VIr3Ga2 (space group P4/mmm) | DFT (r2SCAN) | bulk modulus K: 254 GPa
In4As3Se (space group No. 121) | r²SCAN+rVV10 | bulk modulus K: 51 GPa
2H-MoSe2 (space group P63/mmc) | r²SCAN+rVV10 | bulk modulus K: 50 GPa [experiment: bulk modulus = 45.7 GPa]
Ca2PdGe (space group No. 38) | DFT (r2SCAN) | bulk modulus K: 46 GPa
HfNbCAs (space group No. 164) | DFT (r2SCAN) | bulk modulus K: 199 GPa
Ti2Mn2Co2GeSi (space group P-4m2) | DFT (r2SCAN) | bulk modulus K: 230 GPa
LaGeSbO6 (space group No. 149) | DFT (r2SCAN) | bulk modulus K: 154 GPa
Fe2In2O7 (space group Fd-3m) | r²SCAN+U | bulk modulus K: 198 GPa
LaPd4Au2 (space group No. 139) | DFT (r2SCAN) | bulk modulus K: 139 GPa
Hf2WIn (space group No. 123) | DFT (r2SCAN) | bulk modulus K: 139 GPa
BaCaGa (space group No. 107) | DFT (r2SCAN) | bulk modulus K: 21 GPa
calcium thioaluminate (CaAl2S4) (space group No. 66) | DFT (r2SCAN) | bulk modulus K: 44 GPa